Calculated properties

[DFT-PBEsol] HfRuN2 (P3m1, trigonal), same cell size and shape as HfNbN2 (remark: doubtful: the cells may differ in a second way, such as a distortion that only some of them made, so their differences needn't come from the stated change): density of states within about 0.2 eV of the Fermi level = 0.223 states/eV per atom
[PBE+D3] Li9Sn4 (P63/mmc, hexagonal), (0001) plane strained biaxially by +1.6%: calculated band gap = 0.00 eV
[DFT-PBEsol] VNiSi (F-43m, cubic), under +2.25% shear between [001] and [110]: density of states within about 0.2 eV of the Fermi level = 1.322 states/eV per atom, mean Fermi velocity = 1.447 10⁵ m/s, spin polarisation near the Fermi level = 77.55 %, largest spin moment on one atom = 0.742 μB, energy relative to the unstrained cell = 1.929 meV/atom, shear stress = 2.082 GPa
[DFT-PBEsol] Cu2MnGaSe4 (I-4), +0.5% uniaxial strain along [001]: mean transverse strain = -0.210 %